DFT results

Calculations on neutral V_Hf in CsRbAg2HfSe4 (#3) (36-atom cell, from the pure elements) with LDA (remark: doubtful: it includes the strain energy of another functional's geometry) yield a defect formation energy of 6.73 eV.

Calculations on a neutral Ag vacancy in LaPd4Ag2 (I4/mmm) (28-atom cell, from the pure elements) with PET-OMat-S (machine-learned potential) yield a defect formation energy of 1.40 eV.

Calculations on neutral C_i in intermetallic Sc3Ru2Au (#123) (24-atom cell, from the pure elements) with MS-PBEl (remark: doubtful: it includes the strain energy of another functional's geometry) yield a defect formation energy of 0.80 eV.

Calculations on the (10-10) surface of YGa3Al2 (P-3m1) (7.8 Å film) with HSE12 yield a density of states within about 0.2 eV of the Fermi level of 0.269 states/eV per atom.

Calculations on a (100) slab of intermetallic MgLaZn2In (#119) (6.6 Å film) with r2SCAN (remark: doubtful) yield a density of states within about 0.2 eV of the Fermi level of 0.769 states/eV per atom.

Calculations on neutral V_Y (next to 4 Se and 2 Te) in ordered YTe0.5Se0.5 (#99) (32-atom cell) with HSE06 yield a density of states within about 0.4 eV of the Fermi level of 0.413 states/eV per atom.

With r2SCAN, we obtain for Ge_Ir in intermetallic Nb3Ir (#223) (1 in 8) a substitution energy of 0.74 eV.

Calculations on ordered Ba0.5Sr0.5O (#187) with LDA (remark: doubtful: it includes the strain energy of another functional's geometry) yield an energy of formation of -2.85 eV/atom.